crystal	symmetry	case	theory	remark	result	experiment
Hf3Ru4Al intermetallic	#47	-	DFT (PBEsol)	-	energy of formation -0.74 eV per atom	-
bismuth niobate(010)	#15	thickness t = 11.2 Å	r2SCAN meta-GGA	-	calculated band gap 3.07 eV	bulk BiNbO4 (phase not stated): band gap 2.6 eV
LaIn3Bi2 intermetallic	#15	-	optPBE-vdW	doubtful: it includes the strain energy of another functional's geometry	energy of formation -0.31 eV per atom	-
TaIr2 intermetallic	#62	Ti incorporated on the Ta sublattice (Ti_{Ta}), substitution level 1/8	PET-OMat-S (machine-learned potential)	-	substitution energy -0.44 eV	-